Computed values

Si2N2O (space group Cmc21), Fe on Si's site, charge 0, spin 2, about C1 symmetry, nucleus: O with 1 Si at 1.62 Å and 1 Fe at 1.77 Å, 1.77 Å from the atom with the most spin by HSE06 hybrid DFT => site-projected net spin of p character (PAW sphere) 0.101 electrons
4H-SiC, N<sub>i</sub>, 4H polytype, charge +2, spin 1/2, about Cs symmetry, nucleus: N with 1 C at 1.27 Å and 2 Si at 1.84 Å, part of the defect and with the most spin by HSE06 hybrid DFT => site-projected net spin of p character (PAW sphere) 0.338 electrons
monoclinic HfO2 (space group P21/c), As on Hf's site, charge -2, spin 1/2, about C1 symmetry, nucleus: O with 3 Hf at 2.04 to 2.14 Å, 2.86 Å from the atom with the most spin by HSE06 hybrid DFT (remark: this charge is never the stable one) => site-projected net spin of p character (PAW sphere) 0.006 electrons
wurtzite GaN (space group P6<sub>3</sub>mc), V<sub>Ga</sub>–Al<sub>Ga</sub> complex, charge 0, spin 3/2, about Cs symmetry, nucleus: N with 3 Ga at 1.91 to 1.92 Å, 3.49 Å from the atom with the most spin by HSE06 hybrid DFT => site-projected net spin of p character (PAW sphere) 0.449 electrons
low quartz (SiO<sub>2</sub>), P<sub>Si</sub>–F<sub>O</sub> complex, charge +1, spin 1/2, about C1 symmetry, nucleus: O with 1 P at 1.54 Å and 1 Si at 1.69 Å, 1.54 Å from the atom with the most spin by HSE06 hybrid DFT (remark: this charge is never the stable one) => site-projected net spin of p character (PAW sphere) 0.088 electrons
β-Ga<sub>2</sub>O<sub>3</sub>, O<sub>i</sub>–O<sub>i</sub> complex, charge -1, spin 1/2, about Ci symmetry, nucleus: O with 4 Ga at 1.98 to 2.13 Å, 2.34 Å from the atom with the most spin, mean of 2 alike by HSE06 hybrid DFT (remark: this charge is never the stable one) => site-projected net spin of p character (PAW sphere) 0.031 electrons
bixbyite In2O3 (space group Ia-3), Ge on In's site next to N on O's site, charge +3, spin 1/2, on the In site with 6 O at a mean 2.19 Å, about C1 symmetry, nucleus: O with 1 N at 1.35 Å and 2 In at 2.30 to 2.33 Å, 1.35 Å from the atom with the most spin by HSE06 hybrid DFT => site-projected net spin of p character (PAW sphere) 0.176 electrons
sapphire (Al<sub>2</sub>O<sub>3</sub>), V<sub>O</sub>–V<sub>O</sub> complex, charge +1, spin 1/2, about Ci symmetry, nucleus: O with 4 Al at 1.86 to 1.99 Å, 1.94 Å from the atom with the most spin, mean of 2 alike by HSE06 hybrid DFT => site-projected net spin of p character (PAW sphere) 0.014 electrons
zircon-type HfSiO<sub>4</sub>, H<sub>i</sub>–V<sub>O</sub> complex, charge 0, spin 1/2, about Cs symmetry, nucleus: O with 1 Si at 1.62 Å and 2 Hf at 2.10 to 2.24 Å, 4.41 Å from the atom with the most spin, mean of 2 alike by HSE06 hybrid DFT (remark: this charge is never the stable one) => site-projected net spin of p character (PAW sphere) 0.010 electrons
anatase (TiO<sub>2</sub>), Fe<sub>Ti</sub>, charge -2, spin 2, about D2d symmetry, nucleus: O with 2 Ti at 1.83 to 1.91 Å and 1 Fe at 2.04 Å, 2.04 Å from the atom with the most spin, mean of 4 alike by HSE06 hybrid DFT => site-projected net spin of p character (PAW sphere) 0.025 electrons
hexagonal La<sub>2</sub>O<sub>3</sub>, Al<sub>La</sub>, charge +1, spin 1/2, about Cs symmetry, nucleus: O with 5 La at 2.67 to 2.80 Å and 4 O at 2.96 to 3.01 Å, with the most spin by HSE06 hybrid DFT => site-projected net spin of p character (PAW sphere) 0.692 electrons
beta-Si<sub>3</sub>N<sub>4</sub>, Ge<sub>N</sub>, charge +2, spin 1/2, on the N site with 3 Si at a mean 1.73 Å, about C1 symmetry, nucleus: N with 3 Si at 1.70 to 1.75 Å, 2.83 Å from the atom with the most spin by HSE06 hybrid DFT (remark: this charge is never the stable one) => site-projected net spin of p character (PAW sphere) 0.071 electrons
wurtzite ZnO, V<sub>Zn</sub>–In<sub>Zn</sub> complex, charge +1, spin 1, about Cs symmetry, nucleus: O with 4 Zn at 1.96 to 1.98 Å, 3.02 Å from the atom with the most spin, mean of 2 alike by HSE06 hybrid DFT => site-projected net spin of p character (PAW sphere) 0.027 electrons
wurtzite AlN (space group P6<sub>3</sub>mc), C<sub>Al</sub>, charge -2, spin 1/2, about Cs symmetry, nucleus: N with 4 Al at 1.80 to 2.16 Å, 2.78 Å from the atom with the most spin by HSE06 hybrid DFT (remark: this charge is never the stable one) => site-projected net spin of p character (PAW sphere) 0.030 electrons
ordered Hf<sub>0.5</sub>Zr<sub>0.5</sub>O<sub>2</sub> (space group Pc), Fe<sub>Hf</sub>, polar orthorhombic phase, Hf and Zr in alternate (001) planes, charge -1, spin 5/2, about C1 symmetry, nucleus: O with 2 Zr at 2.10 to 2.23 Å, 1 Fe at 2.17 Å and 1 Hf at 2.24 Å, 2.17 Å from the atom with the most spin by HSE06 hybrid DFT => site-projected net spin of p character (PAW sphere) 0.064 electrons
InGaZnO4 (space group P2/m), Mg on Zn's site next to interstitial F, Ga and Zn ordered in rows, charge 0, spin 1/2, about C1 symmetry, nucleus: O with 1 Ga at 1.81 Å, 1 Zn at 2.08 Å and 1 Mg at 2.18 Å, with the most spin by HSE06 hybrid DFT (remark: a lower, rearranged state exists) => site-projected net spin of p character (PAW sphere) 0.537 electrons